Calculations on Nb3MoRu (Cmcm) with DFT (r2SCAN) yield a density of 9.53 g/cm³, an energy above competing phases of -11 meV/atom, a cohesive energy of 6.50 eV/atom and a states at Fermi level of 0.43 per eV per atom.
Calculations on CuSbS (#62) with DFT (r2SCAN) yield a density of 5.35 g/cm³, an energy above competing phases of 39 meV/atom and a cohesive energy of 3.32 eV/atom.